r2SCAN+rVV10 predicts that the band of the umbrella of SiH3 bonded to O (mixed with the antisymmetric deformation of SiH3 bonded to O; one mode per cell) at the reacting site before the step O-H* + O-SiH3* → (O)2SiH2* + H2 (earlier: SiH3(NiPr2) binds at O-H and loses NiPr2 as HNiPr2) on amorphous InGaZnO4 surface carrying 6.9 × 10¹⁴ OH/cm² (1.2 nm² cell) (remark: not checked against measurements; one small patch, and a learned potential made the glass) has a surface-normal component of the infrared intensity per cell of 21 km/mol.